Benchmark for Tl4SnSe4 (P21/c)

### Band gap
| source | value | notes |
|---|---|---|
| DFT-HSE06 | 1.65 eV | calculated |
| r2SCAN+rVV10 | 1.35 eV | calculated |
| measured | 1.5 eV | - |

### Density
| source | value | notes |
|---|---|---|
| r2SCAN+rVV10 | 7.54 g/cm³ | calculated |
| measured | 7.56 g/cm³ | monoclinic, calculated from X-ray cell, X-ray density |